- Ca3NTe (R-3m, no. 166), Br substituting for Te, 1 out of 7: vdW-DF-C09 density of electronic states g(E) within roughly 0.4 eV on either side of the Fermi level 0.433 states/eV per atom
- Ag2Br6Tc, Mg substituting for Ag in a sheet, 1 out of 8: MS-B86bl WF 5.66 eV
- ZrO2 (zirconia) (Pca21, no. 29), (110) face, 10.9 Å thin film: SevenNet-0 (machine-learned potential) surface energy σ 1.22 J m⁻²; vs experiment: ZrO2 (monoclinic, P21/c): mean surface energy 3.4 J/m² (surface enthalpy, anhydrous surface, averaged over facets, calorimetry on nanoparticles)
- Cd3Zn2Se2Te3 (R3m), (11-20) surface, 8.7 Å film: r2SCAN meta-GGA calculated lowest direct band-gap energy E_dir 1.851 eV